First-principles data

- Zn4Si3GeN8 (No. 1), O-on-N substitution (site 6 of 8), 1/16 substitution: MACE-MPA-0 (machine-learned potential) substitution energy -1.9 eV
- SnMoS4 (No. 187), In-on-Sn substitution, 1/4 substitution: PBE+D3(BJ) substitution energy 0.2 eV
- TiNb3Li4 (R-3m), Cu substituting for Li (site 1 of 2), under -1% of biaxial strain in the (111) plane, 1 in 16: DFT (PBEsol) substitution energy -1.1 eV
- ordered InP0.5As0.5 (No. 31), Sb-on-As substitution, 1/8 substitution: PET-OMat-S (machine-learned potential) substitution energy 0.4 eV
- Ti4CN3 (No. 166), B-on-C substitution, 1/4 substitution: r2SCAN meta-GGA substitution energy 1.1 eV
- PdPtGe (No. 8), As-on-Ge substitution (next to 4 Pd and 5 Pt), 1/9 substitution: DFT (PBEsol) substitution energy 0.7 eV
- fluorite-type CoSi2 (Fm-3m), Cu substituting for Co, 1 in 8: AM05 (remark: doubtful: it includes the strain energy of another functional's geometry) substitution energy 1.5 eV
- ordered Ta0.5Nb0.5C (No. 51), W-on-Nb substitution, 1/8 substitution: DFT (PBEsol) substitution energy 1.1 eV
- beta-Si3N4 (P63/m), O substituting for N (site 2 of 2), 1 in 16: DFT (PBEsol) (remark: doubtful: it includes the strain energy of another functional's geometry) substitution energy 1.1 eV
- Cu2ZnSnS4 (I-4), Ge substituting for Sn, 1 in 4: SevenNet-l3i5 (machine-learned potential) substitution energy 0.1 eV
- GeSi5 (P2/m), N substituting for Ge, 1 in 4: DFT (PBEsol) substitution energy 1.3 eV
- Ge2SbGaTe4Se (No. 156), Si-on-Sb substitution, 1/4 substitution: rVV10 (remark: doubtful) substitution energy 0.7 eV
- alpha-ThSi2-type lanthanum disilicide, Ga-on-Si substitution, 1/20 substitution: PBE+D3(BJ) (remark: doubtful: it includes the strain energy of another functional's geometry) substitution energy -0.2 eV
- La2O2Se (lanthanum oxyselenide) (No. 164), Eu-on-La substitution, 1/12 substitution: PET-OMat-S (machine-learned potential) substitution energy 1.3 eV
- W4S7Se (Cm), P substituting for S (site 4 of 7), 1 in 14: PET-OMat-S+D3(BJ) (machine-learned potential) substitution energy 1.5 eV
- Cd2ZnTe3 (No. 156), Ga-on-Zn substitution, 1/4 substitution: SevenNet-l3i5+D3(BJ) (machine-learned potential) substitution energy 0.3 eV
- Hf5C2N3 (No. 12), S-on-C substitution, 1/6 substitution: rev-vdW-DF2 (remark: doubtful: it includes the strain energy of another functional's geometry) substitution energy 0.3 eV
- WMoCuAl5 (No. 123), Co-on-W substitution, 1/4 substitution: DFT (PBE) (remark: doubtful: it includes the strain energy of another functional's geometry) substitution energy -0.1 eV
- wurtzite aluminium arsenide, Si-on-As substitution, 1/24 substitution: r2SCAN meta-GGA substitution energy 2.6 eV
- TaMoS2Se2 (P-6m2), Cl substituting for S, 1 in 8: r2SCAN+D3(BJ) substitution energy -0.6 eV
- In (Im-3m), Pb substituting for In, 1 in 32: DFT (PBE) (remark: doubtful) substitution energy 0.1 eV
- MoWS2Se2 (No. 156), As-on-Se substitution (next to 3 Mo), 1/8 substitution: MACE-MPA-0+D3(BJ) (machine-learned potential) substitution energy 1.3 eV
- In2CTe (No. 160), As-on-C substitution, 1/7 substitution: PET-OMAD-S (machine-learned potential) substitution energy -3.1 eV
- HfZrS2Se2 (P-3m1), Cl substituting for Se, 1 in 8: r2SCAN+D3(BJ) substitution energy -0.4 eV